Calculated properties

[r2SCAN] a-InGaZnO4 at a low density of 4.75 g/cm³, O atom (bonded to 1 In and 3 Zn at 1.90 to 2.13 Å), defect-free, quenched sample 2 (remark: such values missed their lab check; a learned potential made the glass): ¹⁷O C_Q = 2.94 MHz, electric field gradient asymmetry parameter = 0.36
[r²SCAN+rVV10] amorphous HfO2 film surface with an areal OH density of 6.7/nm², MoOCl4 adsorbed, 1.19 nm² cell (remark: includes a rearrangement of the surface; one patch of a glass that a learned potential made): nearest-neighbor distance from the molecule's Mo to surface O = 1.84 Å, nearest-neighbor distance from the molecule's Cl to surface Hf = 2.86 Å, nearest-neighbor distance from the molecule's Cl to surface H = 1.96 Å, max. Δd/d_0 of the molecule's Mo-Cl bonds on adsorption = 14 %, net Bader charge on the adsorbed molecule = -0.47 e
[r²SCAN + one-dimensional multiphonon theory with HSE06 coupling] β-Si3N4 [P63/m], Rh_Si defect, net spin 1 μB at charge 0 and 2 μB at charge -1 (remark: from an extrapolated curve; other routes probably dominate; such values missed their lab check badly, and real capture can be far faster): direct multiphonon hole capture cross-section at 300 K, charge state -1 = 5.2e-17 cm²
[harmonic transition-state theory on RPBE//rev-vdW-DF2] Al(CH3)F2* dissociation into AlF2* and CH3* on Mo(321): log10(k_1/s⁻¹), forward step, T = 200 °C = 11.7, log10(k_1/s⁻¹), forward step, T = 300 °C = 11.9, log10(k_1/s⁻¹), forward step, T = 400 °C = 12.0, log10 k_b (s⁻¹ per site, unit coverages) at 300 °C = 6.5, base-10 logarithm of the reactive sticking coefficient at 300 °C = 0.0